DFT results

## baddeleyite-type hafnium oxide, silicon atom occupying a hafnium lattice site neighboring an aluminum atom occupying a hafnium lattice site (SiHf–AlHf), charge 0, spin 1/2, about C1 symmetry, nucleus: Hf with 7 O at 2.05 to 2.20 Å, 2.2 Å from the atom with the most spin
PBEsol on HSE06 geometries results
remark: a lower, rearranged state exists
spin density integrated over the atom's Voronoi cell: -0.008 electrons

## monoclinic zirconia, yttrium atom occupying a zirconium lattice site neighboring a silicon atom occupying a zirconium lattice site (YZr–SiZr), charge 0, spin 1/2, about C1 symmetry, nucleus: Si with 4 O at 1.63 to 1.69 Å, part of the defect, 3.23 Å from the atom with the most spin
r²SCAN on HSE06 geometries results
remark: a lower, rearranged state exists
spin density integrated over the atom's Voronoi cell: -0.001 electrons

## rutile tin dioxide, cadmium atom occupying a tin lattice site (CdSn), charge +1, spin 3/2, about C1 symmetry, nucleus: Sn with 6 O at 2.05 to 2.07 Å, 3.77 Å from the atom with the most spin, mean of 2 alike
DD-PBE0 on HSE06 geometries results
spin density integrated over the atom's Voronoi cell: -0.002 electrons

## ordered Hf0.5Zr0.5O2 [Pc, No. 7], tungsten atom occupying a hafnium lattice site neighboring a gallium atom occupying a hafnium lattice site (WHf–GaHf), polar orthorhombic phase, Hf and Zr in alternate (001) planes, charge -1, spin 1, about C1 symmetry, nucleus: Zr with 7 O at 2.08 to 2.29 Å, 3.38 Å from the atom with the most spin
PBEsol on HSE06 geometries results
spin density integrated over the atom's Voronoi cell: 0.012 electrons

## 4H-silicon carbide, rhenium atom occupying a silicon lattice site (ReSi), 4H polytype, charge +1, spin 1, on the quasi-cubic site of Si, about C3v symmetry, nucleus: Re with 4 C at 1.97 to 1.99 Å, part of the defect and with the most spin
r²SCAN on HSE06 geometries results
spin density integrated over the atom's Voronoi cell: 1.371 electrons

## A-type lanthanum oxide, oxygen vacancy neighboring a hafnium atom occupying a lanthanum lattice site (VO–HfLa), charge -3, spin 1, on the O site with 4 La at a mean 2.39 Å, about Cs symmetry, nucleus: La with 7 O at 2.36 to 2.79 Å, 3.69 Å from the atom with the most spin
PBEsol on HSE06 geometries results
remark: the ground state is unsure
spin density integrated over the atom's Voronoi cell: 0.140 electrons

## magnesium oxide (MgO), titanium atom occupying a magnesium lattice site neighboring a fluorine atom occupying an oxygen lattice site (TiMg–FO), charge 0, spin 3/2, about Cs symmetry, nucleus: Ti with 5 O at 2.22 to 2.23 Å and 1 F at 2.28 Å, part of the defect and with the most spin
DD-PBE0 on HSE06 geometries results
spin density integrated over the atom's Voronoi cell: 2.185 electrons

## diamond cubic Si [Fd-3m], Au on Si's site next to interstitial Li, charge -1, spin 1/2, about C1 symmetry, nucleus: Si with 4 Si at 2.33 to 2.36 Å, 5.92 Å from the atom with the most spin
DD-PBE0 on HSE06 geometries results
spin density integrated over the atom's Voronoi cell: 0.026 electrons

## gallium phosphide (GaP), chromium atom occupying a gallium lattice site (CrGa), charge -2, spin 5/2, about Td symmetry, nucleus: P with 4 Ga at 2.35 to 2.37 Å, 5.97 Å from the atom with the most spin, mean of 12 alike
PBEsol on HSE06 geometries results
spin density integrated over the atom's Voronoi cell: 0.015 electrons

## HfSiO4 [I41/amd], Si on Hf's site next to Ti on Hf's site, charge -1, spin 1/2, about Cs symmetry, nucleus: Ti with 7 O at 1.97 to 2.21 Å, part of the defect and with the most spin
PBEsol on HSE06 geometries results
spin density integrated over the atom's Voronoi cell: 0.894 electrons

## aluminum nitride (AlN), zirconium atom occupying an aluminum lattice site neighboring a boron atom occupying an aluminum lattice site (ZrAl–BAl), charge 0, spin 1/2, about C1 symmetry, nucleus: Al with 4 N at 1.89 to 1.91 Å, 5.31 Å from the atom with the most spin
DFT-HSE06 results
spin density integrated over the atom's Voronoi cell: 0.004 electrons
integrated s spin density inside the atomic PAW sphere: 0.001 electrons
integrated p spin density inside the atomic PAW sphere: 0.002 electrons

## α-Al2O3 [R-3c], Mo on Al's site, charge +1, spin 1, about C1 symmetry, nucleus: Mo with 6 O at 1.94 to 2.05 Å, part of the defect and with the most spin
DFT-HSE06 results
spin density integrated over the atom's Voronoi cell: 1.577 electrons
integrated s spin density inside the atomic PAW sphere: 0.006 electrons
atomic d spin population ρd (PAW sphere): 1.474 electrons
f component of the site's PAW-sphere spin magnetisation: 0.002 electrons